DFT results

Formula & Symmetry & Case & Theory & Remark & Result & experiment \\
\hline
δ′-niobium(III) nitride & - & +0.8% uniaxial strain along [0001] & DFT (PBEsol) & - & lowest optical phonon frequency at Γ (imaginary shown as negative) 178.7 cm-1; phonon-induced electrical resistivity parallel to the basal plane at 300 K 16.83 μΩ·cm; c-axis electron-phonon resistivity at 300 K 13.47 μΩ·cm; electron-phonon coupling parameter 0.183; electronic mean free path at T = 300 K 15.33 nm & unstrained NbN (phase not stated): resistivity 58 μΩ cm, electron–phonon coupling constant 0.95 (femtosecond pump-probe reflectivity); unstrained NbN (δ, cubic, B1 (rock-salt), Fm-3m): resistivity 60 μΩ cm \\
CuCsSi$_{2}$ & P4$_{2}$/mmc & - & DFT (PBEsol) & doubtful: the pseudopotential, basis or grid may have caused an error & lowest optical phonon frequency at Γ (imaginary shown as negative) -166.0 cm-1 & - \\
RuMn$_{2}$Cr & Fm$\bar{3}$m & on the lattice of CrMn2Ni & DFT (PBEsol) & doubtful & lowest optical phonon frequency at Γ (imaginary shown as negative) 195.2 cm-1 & - \\
Ba$_{3}$Se$_{2}$Te & P$\bar{3}$m1 & - & PET-OMat-S+D3(BJ) (machine-learned potential) & - & lowest optical phonon frequency at Γ (imaginary shown as negative) 58.08 cm-1 & - \\
Ag2HgSnSTe3 & Cm & at 8 GPa & DFT (PBEsol) & - & lowest optical phonon frequency at Γ (imaginary shown as negative) 22.47 cm-1 & - \\
MoPt2 & Immm & -0.8% biaxial strain in the (100) plane & HSE06 hybrid DFT & - & lowest optical phonon frequency at Γ (imaginary shown as negative) 115.9 cm-1 & - \\
NaO$_{2}$Cl & C2/c & -0.5% uniaxial strain along [001] & r2SCAN+D3(BJ) & - & lowest optical phonon frequency at Γ (imaginary shown as negative) 81.53 cm-1; relative permittivity ε$_{r}$ (electronic contribution, averaged over directions) 2.602; zero-frequency electronic refractive index (directional average) 1.613 & - \\
Sn$_{3}$Pb$_{7}$ & C2/m & on the lattice of In7Sn3 & DFT (PBEsol) & - & lowest optical phonon frequency at Γ (imaginary shown as negative) 21.80 cm-1 & - \\
ZrTiSeTe$_{3}$ & P3m1 & - & r2SCAN+rVV10 & - & lowest optical phonon frequency at Γ (imaginary shown as negative) 18.44 cm-1 & - \\
SnSc$_{2}$Sb & R$\bar{3}$m & on the lattice of Sc2SnAs & DFT (PBEsol) & - & lowest optical phonon frequency at Γ (imaginary shown as negative) 120.0 cm-1 & - \\
PtMg$_{2}$O$_{4}$ & Imma & - & r2SCAN meta-GGA & - & lowest optical phonon frequency at Γ (imaginary shown as negative) 138.5 cm-1; κ$_{l}$,avg (300 K) 43.69 W m⁻¹ K⁻¹; isotopically pure lattice thermal conductivity κ$_{pure}$ at 300 K, averaged over x, y and z 44.62 W m⁻¹ K⁻¹ & - \\
BeCd$_{3}$S$_{3}$Te & R3m & - & r2SCAN meta-GGA & - & lowest optical phonon frequency at Γ (imaginary shown as negative) 46.37 cm-1 & - \\
Al3NP2 & P3m1 & -1% biaxial strain in the (0001) plane & DFT (PBEsol) & - & lowest optical phonon frequency at Γ (imaginary shown as negative) 84.92 cm-1 & - \\
ordered Ta$_{0.5}$Nb$_{1.5}$Ni & Fmm2 & - & SevenNet-l3i5 (machine-learned potential) & - & lowest optical phonon frequency at Γ (imaginary shown as negative) 96.43 cm-1 & - \\
Si$_{3}$C & C2/m & +0.75% biaxial strain in the (001) plane & PET-OMat-S (machine-learned potential) & - & lowest optical phonon frequency at Γ (imaginary shown as negative) 96.06 cm-1 & - \\
CoLaP & I4$_{1}$md & +0.8% biaxial strain in the (001) plane & PET-OMat-S (machine-learned potential) & - & lowest optical phonon frequency at Γ (imaginary shown as negative) 82.82 cm-1 & - \\